Simulation summary

PBE predicts that La2YLuO6 (P3m1) (+1% uniaxial strain along [11-20]) has a mean ε$_{trans}$ of -0.443 %. PBEsol predicts that rhombohedral TlLuS$_2$ (R$\bar{3}$m, rhombohedral) (under uniaxial strain of +1% in the [0001] direction) has a mean ε$_{trans}$ of -0.272 %. PBEsol predicts that hexagonal HfTi$_3$AlN$_3$ (P$\bar{6}$m2, hexagonal) (under uniaxial strain of +2% in the [11$\bar{2}$0] direction) has a mean ε$_{trans}$ of -0.436 %. PBEsol predicts that tetragonal ReWMo$_2$O$_{12}$ (I4mm, tetragonal) (under uniaxial strain of +2.4% in the [001] direction) has a mean ε$_{trans}$ of -0.464 %. r2SCAN predicts that breithauptite (NiSb) (P6$_3$/mmc, hexagonal) (under uniaxial strain of -1% in the [0001] direction) has a mean ε$_{trans}$ of 0.287 %. r2SCAN predicts that tetragonal IrO$_2$ (P4$_2$/mnm, tetragonal) (under uniaxial strain of +1% in the [001] direction) has a mean ε$_{trans}$ of -0.331 %. PBEsol gives trigonal ordered In$_{0.5}$Sc$_{0.5}$N (P3m1, trigonal) (under uniaxial strain of -2% in the [1$\bar{1}$00] direction) a mean ε$_{trans}$ of 0.775 %. PBEsol gives trigonal ordered ZnS$_{0.5}$Te$_{0.5}$ (P3m1, trigonal) (under uniaxial strain of -0.75% in the [1$\bar{1}$00] direction) a mean ε$_{trans}$ of 0.214 %.